Computed values

When the calcium–sulfur complex (CaHf–SO) in monoclinic hafnium(IV) oxide is calculated with r²SCAN (remark: Ca_Hf–S_O(+4) may not be converged), the (+2/+4) CTL above the VBM is 0.60 eV.